According to ωB97X-D3(BJ), gaseous NFCl⁺ (singlet, cation of: chlorofluoronitrogen) has a zero-point energy of 0.170 eV. At the r²SCAN+rVV10 level, Hf(NO3)4 adsorbed on bare Cu(111) slab (0.88 nm² periodic slab model) (remark: the adsorbed molecule has a nearly broken bond) shows a shortest distance from the molecule's O to the surface's Cu of 1.96 Å, an elongation of the molecule's most stretched N-O bond on adsorption of 22 % and a net Bader charge of the adsorbed molecule of -1.46 e. According to r²SCAN, an O atom (neighbours Ga at 1.83 Å (which has 4 O), Ga at 1.87 Å (4 O), Zn at 1.97 Å (4 O); 2.55 Å from the defect) at an O vacancy holding one H (charge +1; as H on metal; the missing O was bonded to 3 Ga and 1 Zn; nearest metals Ga at 1.8 Å, Ga at 2.2 Å, Ga at 2.3 Å, Zn at 2.3 Å and Ga at 2.9 Å) in amorphous oxide with a metal composition of In:Ga:Zn = 1:3:2 (remark: such values missed their lab check; a learned potential made the glass) has a quadrupole coupling C_Q of ¹⁷O of 5.18 MHz and a field-gradient asymmetry η of 0.27. At the LC-ωPBE-D3(BJ)/SMD//B3LYP-D4 with no outer waters level, the aqueous conversion of [In(HCO3)(OH)(H2O)4]⁺ (octahedral, singlet, ligand bound by 1 O, protonated at O) to [In(CO3)(H2O)4]⁺ (octahedral, singlet, ligand bound by 2 O) (balanced by liquid water; ligand, in any protonation state: carbonate) (remark: not checked against measurements) shows a standard Gibbs energy change at 25 °C of 13.0 kJ/mol. According to r²SCAN+rVV10, a W interstitial defect in molybdenite (molybdenum disulfide) (P63/mmc) (remark: the spin is unsure; a lower state may be missing) has a unpaired electrons (charge +3) of 3, a unpaired electrons (charge -2) of 2, a local moment on the W atom (charge +3, in its PAW sphere) of 2.28 μB and a local moment on the W atom (charge -2, in its PAW sphere) of 0.76 μB. At the r²SCAN+rVV10 level, aniline adsorbed on chlorinated rutile TiO2(110), with 2.6 terminal Cl and 2.6 bridging Cl per nm² (non-dissociative adsorption, θ = 0.87 nm⁻²) shows a deformation energy of the surface of 0.43 eV, a deformation energy of the adsorbate of 0.09 eV, an interaction energy of the deformed adsorbate and surface of -2.21 eV and a nonlocal dispersion term of the adsorption energy of -0.53 eV. At the GGA-PBEsol level, GaNiLu (Pnma) (r²SCAN geometry, b < a < c setting) shows a ballistic conductance per area (across the (001) plane) of 0.392 ×10¹⁵ S/m², a ballistic conductance per area (across the (100) plane) of 0.549 ×10¹⁵ S/m², a ballistic conductance per area (across the (010) plane) of 0.593 ×10¹⁵ S/m², a ballistic conductance per area (across the (110) plane) of 0.606 ×10¹⁵ S/m², a ballistic conductance per area (across the (101) plane) of 0.505 ×10¹⁵ S/m² and a ballistic conductance per area (across the (011) plane) of 0.551 ×10¹⁵ S/m². At the r²SCAN+rVV10 level, atomic N adsorbed on Ru(0001), with a full layer of H in fcc hollows (coverage 0.99 per nm²) (remark: not checked against measurements; at best metastable, as a reacted form is lower in r2SCAN+rVV10; a bond of the surface opens) shows an adsorption energy (negative if bound) of -4.06 eV and an adsorption energy (against half a free N2 molecule) of 0.74 eV.